First-principles data

Compound  Symmetry  Case  Functional  Remark  Result  lab value
TiCo2Hg  Fm-3m  (110) slab, t_film = 8.6 Å  PET-OMat-S (machine-learned potential)  -  surface energy 1.33 J/m2  -
Sb4Se3Te3  Pm  sheet, 1 layer  HSE06  -  calculated smallest direct gap 1.252 eV  -
CuPt-ordered GaAlAs2  -  Mg substitutional on Al, on 1 of 7 sublattice sites  PW91  doubtful: it includes the strain energy of another functional's geometry  substitution energy 0.86 eV  -
ferroelectric orthorhombic HfO2  -  (100) slab, t_film = 10.5 Å  PBE0@PBE  -  electron affinity 2.01 eV  HfO2 (phase not stated): electron affinity = 2.5 eV
PtNi2CuAl6  P3m1  -  PBEsol  -  volume 14.4 Å³/atom  -
Al4GeO8  C2/m  (001) slab, t_film = 15.2 Å  SevenNet-l3i5 (machine-learned potential)  -  surface energy 1.37 J/m2  -
Heusler TiCo2Mn  Fm-3m  (110) surface, 4.1 Å film  PBE  doubtful  net moment 1.06 μB/atom  -
L11 NiCu  R-3m  (11-20) surface, 4.9 Å film  PBEsol  -  work function 4.55 eV  -